Calculated properties

compound & symmetry & theory & mean Zr-site bond distance (CN = 4) [Å] \\
\hline
ZrGe₃Si₂N₈ & C2, monoclinic & DFT (PBEsol) & 2.035 \\
ZrSi5Ge6 & C2 & DFT (PBEsol) & 2.627 \\